Simulation summary

orthorhombic CrSnO(BO₃) in No. 62
functional: r²SCAN+U
effective mass of electrons along the crystallographic c axis: 1.2 m_0
me* along a: 1.6 m_0
electron effective mass along b: 1.6 m_0

CsK2TaPo4 in I-42m
functional: r²SCAN shifted to the HSE06 gap + SOC
long-wavelength limit of the optical refractive index n∞: 2.55
ion-clamped dielectric constant: 6.52
n at 589 nm: 2.90
static electronic birefringence: 0.037
Δn at 589 nm: 0.107
direct absorption onset at α = 1 μm⁻¹: 1.22 eV